DFT-r2SCAN run on NbMo5 in C2/m, Ta substituting for Nb, 1 in 6 finished: lattice constant a = 9.506 angstrom, lattice parameter b = 4.496 angstrom, length of lattice vector c = 5.484 angstrom, avg. dopant–NN distance (8 neighbors) = 2.759 angstrom, relative change in volume per atom = 0.007 %
r2SCAN+rVV10 run on Ni3Cu in P4/mmm finished: mean atomic volume = 11 Å^3/atom
DFT-r2SCAN run on L12 PtNi3 in Pm-3m, W substituting for Pt, 1 in 8 finished: substitutional energy = 1.0 eV
HISS run on CaMnNiP2 in I-4m2, neutral vacancy on the P sublattice, 25-atom cell finished: mean density of states in a window of roughly ±0.4 eV centred on EF = 0.243 states/eV per atom, spin polarisation of the electronic states near the Fermi level = 3.54 %, total spin magnetic moment of the cell = 20.32 Bohr magnetons, maximum local spin moment = 4.038 Bohr magnetons
r2SCAN+D3(BJ)-ATM run on ordered Zr0.5Ti0.5NbN2 in P3m1, (11-20) surface plane, 7.5 Å film finished: electron work function = 3.8 eV
HISS run on Sc2IrCo in Fm-3m finished: mean density of states in a window of roughly ±0.4 eV centred on EF = 0.315 states/eV per atom, spin polarisation of the electronic states near the Fermi level = -21.77 %, maximum local spin moment = 1.592 Bohr magnetons
DFT-PBEsol run on NbRu6Al5 in Immm finished: mean density of states in a window of roughly ±0.4 eV centred on EF = 0.663 states/eV per atom, G_Hill = 113.1 GPa, Young's modulus E in the Hill approximation = 291.4 GPa, Poisson's ratio (Hill) = 0.288, longitudinal wave speed cL in a polycrystal = 6.682 km/s, shear sound speed (polycrystalline) = 3.648 km/s
BLYP run on Sr4Ag3AuBi4 in P-43m finished: ΔE_mix vs. F-43m SrAuBi and F-43m SrAgBi = 0.848 meV atom⁻¹